| crystal | space group | system | theory | volume per atom [Å³/atom] |
|---|---|---|---|---|
| BaLaCuO$_{4}$ | I4mm | spin-unpolarized | r2SCAN | 14 |
| SrMn$_{5}$O$_{6}$ | P31m | - | r2SCAN+U | 14 |
| PtAu7In2 | Amm2 | - | r2SCAN | 18 |
| BaIr$_{2}$Ge$_{5}$ | P4mm | - | r2SCAN | 19 |